At the MACE-MPA-0 (machine-learned potential) level, the (001) surface of NiNbO4 in P2/c (7.5 Å film) shows a surface energy σ of 1.04 J/m².

At the DFT (PBEsol) level, the (100) surface of WGeSi in I4mm (6.5 Å film) shows a surface energy σ of 2.60 J/m².

At the PET-OMAD-S (machine-learned potential) level, the (100) facet of C2GeSi2Sn in I-4m2, #119 (thickness t = 3.5 Å) shows a surface energy σ of 0.96 J/m².

According to DFT (PBE), the (11-20) surface of InAl2As3 in P3m1 (4.2 Å film) has a surface energy σ of 0.47 J/m².

According to DFT (PBE), the (001) surface of AlPO4 in P21 (13.5 Å film) has a surface energy σ of 0.87 J/m².

At the DFT (r2SCAN) level, the (010) facet of IrNiSi2 in Pmc21, #26 (thickness t = 6.0 Å) (remark: doubtful: it includes the strain energy of another functional's geometry) shows a surface energy σ of 2.88 J/m².

According to MEAM (force field), the (110) surface of PtCu in P4mm (7.7 Å film) has a surface energy σ of 1.93 J/m².

At the LDA (VWN) level, the (110) facet of B2 cobalt aluminide (thickness t = 10.0 Å) (remark: doubtful: it includes the strain energy of another functional's geometry) shows a surface energy σ of 2.56 J/m².

According to MACE-MPA-0 (machine-learned potential), the (11-20) facet of N2SiW in P3m1, #156 (thickness t = 7.2 Å) has a surface energy σ of 1.80 J/m².

At the MACE-MPA-0 (machine-learned potential) level, the (010) facet of CCsN in Amm2, #38 (thickness t = 11.5 Å) shows a surface energy σ of 0.18 J/m².

According to DFT (PBE), the (010) facet of Si2TiZr in Pmn21, #31 (thickness t = 20.1 Å) (remark: doubtful: it includes the strain energy of another functional's geometry) has a surface energy σ of 2.47 J/m².

According to PBE+U, the (001) surface of rutile VO2 in P42/mnm (7.0 Å film) (remark: doubtful: it includes the strain energy of another functional's geometry) has a surface energy σ of 1.07 J/m².

At the MACE-MPA-0 (machine-learned potential) level, the (010) facet of AlAsNi2 in Pmc21, #26 (thickness t = 11.4 Å) shows a surface energy σ of 0.87 J/m².

At the DFT (LDA) level, the (101) surface of tetragonal Fe2B in I4/mcm (8.0 Å film) (remark: doubtful: it includes the strain energy of another functional's geometry) shows a surface energy σ of 3.50 J/m².

At the PET-OMat-S (machine-learned potential) level, the (101) facet of Ru3Ta2Ti in P4/mmm, #123 (thickness t = 8.7 Å) shows a surface energy σ of 2.54 J/m².

According to RPBE, the (110) facet of CoTi in Pm-3m, #221 (thickness t = 8.3 Å) (remark: doubtful: it includes the strain energy of another functional's geometry) has a surface energy σ of 1.74 J/m².

At the RPBE level, the (100) facet of GeNiPtSi in Pmn21, #31 (thickness t = 5.2 Å) (remark: doubtful: it includes the strain energy of another functional's geometry) shows a surface energy σ of 1.36 J/m².

At the DFT (r2SCAN) level, the (11-20) facet of C4Hf3Nb in R-3m, #166 (thickness t = 4.9 Å) (remark: doubtful: it includes the strain energy of another functional's geometry) shows a surface energy σ of 3.82 J/m².

At the DFT (LDA) level, the (100) facet of niobium arsenide (NbAs) in I41md, #109 (thickness t = 5.2 Å) (remark: doubtful: it includes the strain energy of another functional's geometry) shows a surface energy σ of 2.67 J/m².

According to DFT (PBEsol), the (0001) facet of trititanium aluminide (Ti3Al) in P63/mmc, #194 (thickness t = 4.6 Å) has a surface energy σ of 2.10 J/m².

According to PET-MAD-S 1.6 (machine-learned potential), the (010) facet of alpha-vanadium pentoxide in Pmmn, #59 (thickness t = 17.5 Å) has a surface energy σ of 0.73 J/m².

According to DFT (PBE), the (100) facet of AsCuSiZr in P4/nmm, #129 (thickness t = 7.3 Å) (remark: doubtful: it includes the strain energy of another functional's geometry) has a surface energy σ of 1.56 J/m².

At the DFT (PBEsol) level, the (001) facet of AgCuSn in I4/mmm, #139 (thickness t = 6.4 Å) (remark: doubtful: it includes the strain energy of another functional's geometry) shows a surface energy σ of 0.63 J/m².

According to DFT (PBEsol), the (100) facet of AsPTa in C2/m, #12 (thickness t = 11.9 Å) has a surface energy σ of 1.82 J/m².

At the DFT (PBE) level, the (100) facet of AsGa6P3Sb2 in C2, #5 (thickness t = 12.3 Å) shows a surface energy σ of 0.48 J/m².

Experimentally, the (110) surface of ZnSe (F-43m) has a surface energy of 0.6 J/m² ((110) face, fracture energy, fracture experiments). At the TPSS level, the (110) facet of zinc selenide (ZnSe) (thickness t = 10.0 Å) (remark: doubtful: it includes the strain energy of another functional's geometry) shows a surface energy σ of 0.31 J/m².

At the SevenNet-0 (machine-learned potential) level, the (110) facet of AuIn4 in Ccce, #68 (thickness t = 8.6 Å) shows a surface energy σ of 0.36 J/m².

At the DFT (PBEsol) level, the (110) facet of FeMnNiPt in P4mm, #99 (thickness t = 9.5 Å) shows a surface energy σ of 2.31 J/m².

At the EAM (force field) level, the (001) facet of Al2Cu3 in C2/m, #12 (thickness t = 12.9 Å) shows a surface energy σ of 1.56 J/m².

According to DFT (LDA), the (001) facet of Bi2Ni in C2/m, #12 (thickness t = 21.8 Å) (remark: doubtful: it includes the strain energy of another functional's geometry) has a surface energy σ of 0.52 J/m².

At the MEAM (force field) level, the (111) facet of Co3Fe in Pm-3m, #221 (thickness t = 6.0 Å) shows a surface energy σ of 2.13 J/m².

At the PBE+D3 level, the (100) facet of Mg2N4SiSn in I-4, #82 (thickness t = 11.8 Å) (remark: doubtful: it includes the strain energy of another functional's geometry) shows a surface energy σ of 3.09 J/m².